When HfZrSnSe₆ (#156) is calculated with PET-OMat-S+D3(BJ) (machine-learned potential) (remark: without LO-TO splitting), the highest optical phonon frequency at Γ is 262 1/cm.
When Ir₂PtCuAl₈ (#21) is calculated with MACE-MPA-0 (machine-learned potential) (remark: without LO-TO splitting), the highest optical phonon frequency at Γ is 326 1/cm.